[r²SCAN+rVV10] trigonal CoPdSb2(10-10) [P-3m1], film thickness 17.1 Å: workfunction = 4.78 eV
[PBEsol] orthorhombic TaMo3CN(100) [Imm2], film thickness 6.4 Å: workfunction = 4.19 eV
[vdW-DF-cx] AgCuNiSn [Ama2], (010) surface, 4.5 Å film: workfunction = 4.56 eV
[r²SCAN+SOC] trigonal ordered Ta0.5Nb0.5W2(10-10) [P-3m1], film thickness 11.7 Å: workfunction = 4.22 eV
[MVS] tetragonal CrNi2(001) [I4/mmm], film thickness 10.7 Å: workfunction = 4.50 eV
[r²SCAN+SOC] monoclinic Y2PdGe(100) [P21/m], film thickness 10.8 Å: workfunction = 3.04 eV
[PBEsol] LaNiSi2, (11-20) slab, ~8 Å thick, indexed on the ordered crystal's axes, outermost La replaced by Ce: workfunction = 3.76 eV
[r2SCAN] trigonal Fe2Co3Pd3(11-20) [P3m1], film thickness 4.0 Å: workfunction = 4.42 eV
[SCAN+rVV10] tetragonal ScAuAg(110) [P4/mmm], film thickness 9.9 Å: workfunction = 4.24 eV
[r2SCAN] trigonal NaLiTa2S4(10-10) [P-3m1], film thickness 11.6 Å: workfunction = 4.40 eV
[r2SCAN] PdPS [P213], (001) surface, 8.7 Å film: workfunction = 5.31 eV
[HSE06] CrIr5, (10-10) slab, ~12 Å slab cut parallel to {11-20} of the hexagonal parent structure, with Rh occupying the outermost Ir sites: workfunction = 4.17 eV
[HISS+SOC] MgYAuCu, (110) film, about 7 Å thick, with Li for the outermost Au: workfunction = 3.16 eV
[r2SCAN] tetragonal TiCoAgAl(110) [P4mm], film thickness 16.1 Å: workfunction = 4.21 eV
[HSE06] Ag8Cu, (100) film, about 9 Å thick ({731} on the underlying cubic axes), with Zn for the outermost Ag: workfunction = 4.00 eV
[r2SCAN] trigonal Ru2BiO6(11-20) [P-31m], film thickness 7.8 Å: workfunction = 5.39 eV
[LDA] tetragonal Cr2As(001) [P4/nmm], film thickness 12.4 Å: workfunction = 4.25 eV
[PBEsol] tetragonal Zr2AuZn(110) [P4/mmm], film thickness 6.6 Å: workfunction = 3.91 eV
[PBEsol] tetragonal LaNi4Si2(101) [I4/mcm], film thickness 7.7 Å: workfunction = 3.77 eV
[HSE06] tetragonal MnFeGa(110) [I4mm], film thickness 7.3 Å (remark: doubtful: the result may owe much to the strain of another method's geometry): workfunction = 4.34 eV
[HSE06] NbSn2S6, Al substituting for Sn in a sheet, 1 in 8: workfunction = 6.10 eV
[PBEsol] tetragonal Pt4AuCu(110) [P4/mmm], film thickness 7.8 Å: workfunction = 5.57 eV
[HSE06] monoclinic BaSr4Ca8(110) [C2/m], film thickness 5.2 Å: workfunction = 2.59 eV
[HISS] orthorhombic Mn6Co5Ni(001) [Immm], film thickness 6.0 Å: workfunction = 4.05 eV
[HSE06] Pd4AuSn [C2/m], (100) surface, 8.4 Å film (remark: doubtful): workfunction = 4.52 eV
[HSE06] tetragonal Rh2CoAl3(110) [P4/mmm], film thickness 8.3 Å (remark: doubtful): workfunction = 4.75 eV
[HSE06] Y2NiGe, (010) slab, ~8 Å thick, indexed on the ordered crystal's axes, outermost Ni replaced by Pd: workfunction = 3.34 eV
[BEEF-vdW] orthorhombic La2Au4Ag3(001) [Fmmm], film thickness 21.7 Å: workfunction = 3.96 eV
[PBEsol] TaAu5, (10-10) slab, ~13 Å slab cut parallel to {11-20} of the hexagonal parent structure, with Cu occupying the outermost Au sites: workfunction = 4.93 eV
[HISS] monoclinic Y2Ni2Cu3(100) [C2/m], film thickness 4.4 Å: workfunction = 2.94 eV
[optB88-vdW] tetragonal Hf4Se(100) [I-42d], film thickness 16.5 Å: workfunction = 2.84 eV
[LDA] rhombohedral Ti2Ni3Cu3(10-10) [R32], film thickness 7.8 Å: workfunction = 4.41 eV